Sc3GaN4 (space group R-3m) by PBE -> ρ 4.900 g cm⁻³, mean nearest-neighbour (NN) spacing 2.219 Å, lattice parameter along the a axis 3.165 Å, unit cell dimension c 30.54 Å, mean bond length between the Ga site and its 6 nearest neighbours 2.184 Å